At the HSE06 on r2SCAN geometries level, N on Te's site at the Te core of the 30° Shockley partial in CdTe (F-43m) (Burgers vector 1/6⟨112⟩, line along ⟨110⟩, glide plane (111), lowest core structure found, one defect per 18.5 Å of line) (remark: the same calculation in r2SCAN missed its lab check in Si; includes the potential of a charged line, which depends on the cell) shows a binding energy of the defect to the dislocation, positive for attraction, Fermi level 57% of the way from VBM to CBM, charge state +1 at the core vs -1 in the bulk of 0.47 eV and a binding energy to the dislocation in charge state -1 (positive = attractive) of -0.11 eV. According to PBEsol, interstitial F at the 1/2⟨111⟩ 71° mixed dislocation in Nb (Im-3m, cubic) (1/2⟨111⟩(110) slip system, dislocation line along ⟨111⟩, one defect every 8.5 Å along the dislocation) (remark: the same calculation in r2SCAN missed its lab check in other metals) has a segregation energy to the dislocation, sign chosen so that positive means attraction of 0.66 eV. According to HSE06 on r2SCAN geometries, W on C's site at the Lomer edge dislocation in C (Fd-3m, cubic) (Burgers vector 1/2⟨110⟩, line along ⟨110⟩, glide plane (001), core structure: 5/7 ring, one defect per 10.1 Å of line) (remark: the same calculation in r2SCAN missed its lab check in Si; the crystal between the cell's cores is strongly sheared) has a binding energy to the dislocation in charge state 0 (positive = attractive) of 7.97 eV, a binding energy to the dislocation in charge state +1 (positive = attractive) of 8.07 eV and a binding energy to the dislocation in charge state -1 (positive = attractive) of 9.44 eV. According to r2SCAN, interstitial Ni at the P core of the 90° Shockley partial in GaP (F-43m, cubic) (Burgers vector 1/6⟨112⟩, line along ⟨110⟩, glide plane (111), core structure: glide set, with the double-period reconstruction, one defect per 15.4 Å of line) (remark: this method missed its lab check in Si; includes the potential of a charged line, which depends on the cell) has a defect–dislocation interaction energy, attraction counted as positive, Fermi energy 0.45 eV above the valence band edge of 0.81 eV and a defect–dislocation interaction energy, attraction counted as positive, Fermi energy 1.15 eV above the valence band edge of 1.90 eV. According to dielectric-dependent r2SCAN hybrid on r2SCAN geometries, P on As's site at the As core of the Lomer edge dislocation in GaAs (F-43m) (Burgers vector 1/2⟨110⟩, line along ⟨110⟩, glide plane (001), core structure: 5/7 ring, one defect per 16.0 Å of line) (remark: the same calculation in r2SCAN missed its lab check in Si; the crystal between the cell's cores is strongly sheared) has a binding energy to the dislocation in charge state 0 (positive = attractive) of 0.31 eV. According to RPBE on PBEsol geometries, Cu on Au's site at the 1/2⟨110⟩ 60° dislocation in Au (Fm-3m, cubic) (1/2⟨110⟩(111) slip system, dislocation line along ⟨110⟩, one defect every 8.7 Å along the dislocation) (remark: the same calculation in r2SCAN missed its lab check in other metals) has a segregation energy to the dislocation, sign chosen so that positive means attraction of 0.07 eV. According to HSE06 on r2SCAN geometries, N on Si's site at the C core of the 30° Shockley partial in SiC (F-43m) (Burgers vector 1/6⟨112⟩, line along ⟨110⟩, glide plane (111), core structure: glide set, with its core atoms paired along the line, one defect per 12.3 Å of line) (remark: the same calculation in r2SCAN missed its lab check in Si) has a defect–dislocation interaction energy, attraction counted as positive, Fermi energy 0.53 eV above the valence band edge of 0.83 eV and a defect–dislocation interaction energy, attraction counted as positive, Fermi energy 2.23 eV above the valence band edge of 1.97 eV. According to dielectric-dependent r2SCAN hybrid on r2SCAN geometries, Se on Si's site at the perfect screw dislocation in Si (Fd-3m, cubic) (Burgers vector 1/2⟨110⟩, line along ⟨110⟩, core structure: glide set, reconstructed with a double period, one defect per 15.4 Å of line) (remark: the same calculation in r2SCAN missed its lab check; the clean core has a lower form, which was corrected for) has a binding energy to the dislocation in charge state +1 (positive = attractive) of 1.08 eV. According to r2SCAN, interstitial Be at the threading edge (a-type) dislocation in AlN (P63mc) (Burgers vector 1/3⟨11-20⟩, line along [0001], glide plane (1-100), core structure: 4 ring, one defect per 10.0 Å of line) (remark: this method missed its lab check in Si; the clean core has a lower form, which was corrected for) has a defect–dislocation interaction energy, attraction counted as positive, Fermi energy 0.56 eV above the valence band edge of 2.56 eV and a defect–dislocation interaction energy, attraction counted as positive, Fermi energy 3.09 eV above the valence band edge of 6.23 eV. According to HSE06 on r2SCAN geometries, interstitial Zn at the As core of the 30° Shockley partial in AlAs (F-43m) (Burgers vector 1/6⟨112⟩, line along ⟨110⟩, glide plane (111), core structure: glide set, with its core atoms paired along the line, one defect per 16.1 Å of line) (remark: the same calculation in r2SCAN missed its lab check in Si) has a defect–dislocation interaction energy, attraction counted as positive, Fermi energy 0.68 eV above the valence band edge of 1.47 eV and a defect–dislocation interaction energy, attraction counted as positive, Fermi energy 1.34 eV above the valence band edge of 2.78 eV. At the r2SCAN level, Mg on In's site at the In core of the 90° Shockley partial in InP (F-43m, cubic) (Burgers vector 1/6⟨112⟩, line along ⟨110⟩, glide plane (111), core structure: glide set, with the double-period reconstruction, one defect per 16.7 Å of line) (remark: this method missed its lab check in Si; includes the potential of a charged line, which depends on the cell) shows a binding energy of the defect to the dislocation, positive for attraction, Fermi level 64% of the way from VBM to CBM, charge state +1 at the core vs -1 in the bulk of 0.33 eV and a binding energy to the dislocation in charge state -1 (positive = attractive) of 0.00 eV. At the r2SCAN level, Cd on Al's site at the Al core of the 30° Shockley partial in AlP (F-43m) (Burgers vector 1/6⟨112⟩, line along ⟨110⟩, glide plane (111), core structure: glide set, with its core atoms paired along the line, one defect per 15.5 Å of line) (remark: this method missed its lab check in Si; includes the potential of a charged line, which depends on the cell) shows a defect–dislocation interaction energy, attraction counted as positive, Fermi energy 1.04 eV above the valence band edge of 1.15 eV and a defect–dislocation interaction energy, attraction counted as positive, Fermi energy 1.85 eV above the valence band edge of 0.16 eV.